## CdSnZnO3 [P4mm]
rev-vdW-DF2 results
density of states within about 0.4 eV of the Fermi level: 0.141 states/eV per atom

## TaSiC₂ [P3m1, no. 156]
LAK results
density of states within about 0.4 eV of the Fermi level: 0.177 states/eV per atom